Computed values

* amorphous Sn50Ga24Si18Al8 oxide: r2SCAN meta-GGA (remark: a learned potential made the glass) total dielectric constant (electronic + ionic) 12.3
* amorphous As10Te13Se77: r²SCAN with HSE06's shift (remark: a learned potential made the glass) refractive index at a wavelength of 1550 nm 3.050
* amorphous As16Sb19Se65: a learned potential mass density ρm 4.763 g/cm³, number density 33.18 atoms/nm³
* amorphous Ge40In11Te49: r²SCAN+rVV10 (remark: a learned potential made the glass) material density 5.636 g/cm³, E 31.0 GPa, mean coordination 3.18, mean bond length ⟨d⟩ 2.760 Å, ΔE_form -0.0146 eV/atom
* amorphous 72HfO2·28MgO: r2SCAN meta-GGA (remark: a learned potential made the glass) total dielectric constant (electronic + ionic) 17.7
* amorphous (In2O3)0.22(ZnO)0.427(SnO2)0.354: r2SCAN meta-GGA (remark: a learned potential made the glass) total dielectric constant (electronic + ionic) 15.2
* amorphous (TiO2)0.1(TeO2)0.9: r2SCAN meta-GGA (remark: a learned potential made the glass) total dielectric constant (electronic + ionic) 21.3
* amorphous 85.4HfO2·10.4MgO·4.2La2O3: r2SCAN meta-GGA (remark: a learned potential made the glass) total dielectric constant (electronic + ionic) 19.9
* amorphous Ge5Te76Se19: r²SCAN with HSE06's shift (remark: a learned potential made the glass) refractive index at a wavelength of 1550 nm 4.528
* amorphous 76.3ZnO·20.6SnO2·3.1Ga2O3: r2SCAN meta-GGA (remark: a learned potential made the glass) total dielectric constant (electronic + ionic) 13.5
* amorphous 93.6SiO2·6.4Li2O: r2SCAN meta-GGA (remark: a learned potential made the glass) total dielectric constant (electronic + ionic) 4.54
* amorphous Si95Ca5 oxynitride with 66% N: r²SCAN+rVV10 (remark: a learned potential made the glass) material density 2.870 g/cm³, E 179 GPa, average number of nearest neighbors per cation 4.13, mean bond length ⟨d⟩ 1.773 Å, ΔE_form -1.64 eV/atom